First-principles data

transition-state theory on r²SCAN+rVV10 predicts that the reaction Mo(C6H6)2 → C12H11Mo* + H* (by C-H scission) at a full inhibitor layer of (dimethylamino)trimethylsilane (bound by SiMe3(NMe2) → SiC5H14N* + ½ H2; 2.0 per nm²) on bare W(110) (1.48 nm² cell, gas at 10 Pa) (remark: not checked against measurements; no path to this product was searched; the inhibitors move aside, over an unknown barrier; with estimated vibrations) has a log10 of the reverse rate constant in s⁻¹ (250 °C) of -15.2.